compound & space group & theory & effective electron mass in the a direction [m₀] & effective electron mass in the c direction [m₀] & electron mass parallel to the b-axis [m₀] \\
\hline
YIn2IO8 & Cmmm & r2SCAN & 0.32 & 0.34 & 0.37 \\